Computed values

Sr2NF [R-3m]; PBE (remark: doubtful); harmonic mean of the directional hole effective masses 3.036 m₀
ScLaBiAlO₆ [R3]; r2SCAN (remark: doubtful); harmonic mean of the directional hole effective masses 4.077 m₀
InAl₃O₆ [R3]; LDA; harmonic mean of the directional hole effective masses 2.154 m₀
ScInGaAlS6 [Cm]; revPBE; harmonic mean of the directional hole effective masses 0.621 m₀
ZnCd3Sn2O8 [Pm]; PBEsol; harmonic mean of the directional hole effective masses 2.615 m₀; highest Gamma-point phonon wavenumber of the calculated cell 605.7 cm^-1
KYC₄ [C2/m]; PBE; harmonic mean of the directional hole effective masses 2.632 m₀; Voigt–Reuss–Hill shear modulus 18.46 GPa; aggregate Young's modulus Y (VRH) 48.04 GPa; ν_VRH 0.301; polycrystalline P-wave velocity 4.936 km s⁻¹
Ge₂AsP [Cm]; PBE+D3(BJ); harmonic mean of the directional hole effective masses 0.309 m₀
Sn₂Ge₂SSe₃ [Pm]; rev-vdW-DF2; harmonic mean of the directional hole effective masses 0.416 m₀
CrSiTe3 [R-3], sheet, 2 layers; vdW-DF-cx; harmonic mean of the directional hole effective masses 0.239 m₀; highest spin magnetic moment among all atomic sites 3.106 μB
Rb₂SnBr₂Cl₄ [I4/mmm]; PBEsol (remark: doubtful); harmonic mean of the directional hole effective masses 1.212 m₀
SnSi₂GeO₈ [P-1]; TASK; harmonic mean of the directional hole effective masses 1.392 m₀
niobium(V) oxide [Pbam]; PBE (remark: doubtful); harmonic mean of the directional hole effective masses 4.870 m₀
Cd2ZnHgTe4 [Cm]; PBEsol; harmonic mean of the directional hole effective masses 0.076 m₀; Voigt–Reuss–Hill shear modulus 15.93 GPa; aggregate Young's modulus Y (VRH) 42.58 GPa; highest Gamma-point phonon wavenumber of the calculated cell 174.0 cm^-1; energy of mixing ΔE_mix (reference states: CdHgTe₂ and CdZnTe₂, both in space group Cm) 4.771 meV/atom; ν_VRH 0.336
Sn₂PtSSe₅ [Cm]; r2SCAN (remark: doubtful); harmonic mean of the directional hole effective masses 0.609 m₀
PbSiCS [R3m], freestanding sheet, 1 layer; revPBE+D3(BJ)+SOC; harmonic mean of the directional hole effective masses 0.546 m₀
InGaS₂ [R3m], freestanding sheet, 1 layer; revPBE+D3(BJ); harmonic mean of the directional hole effective masses 3.397 m₀
YScTa₂O₈ [P2]; PBE; harmonic mean of the directional hole effective masses 1.892 m₀
Sn₅ZnO₆ [Pm]; r2SCAN+D3(BJ); harmonic mean of the directional hole effective masses 0.766 m₀
Mo₄SSe₇ [Cm], freestanding sheet, 1 layer; PBEsol; harmonic mean of the directional hole effective masses 0.607 m₀
BaCaPt₃O₈ [R3m]; PBE; harmonic mean of the directional hole effective masses 2.639 m₀; Voigt–Reuss–Hill shear modulus 36.58 GPa; aggregate Young's modulus Y (VRH) 98.59 GPa; highest Gamma-point phonon wavenumber of the calculated cell 624.9 cm^-1; ν_VRH 0.348; polycrystalline P-wave velocity 4.542 km s⁻¹
AgSbS3 [C2/m]; PBEsol; harmonic mean of the directional hole effective masses 0.364 m₀
Sb₄Se₃Te₃ [Pm], freestanding sheet, 1 layer; PBE+D3(BJ) (remark: doubtful); harmonic mean of the directional hole effective masses 0.292 m₀
ScAlGa₂O₆ [Cm]; PBEsol (remark: doubtful); harmonic mean of the directional hole effective masses 2.326 m₀
Ga₂TeSe [P6₃mc], freestanding sheet, 3 layers; GLLB-SC; harmonic mean of the directional hole effective masses 0.220 m₀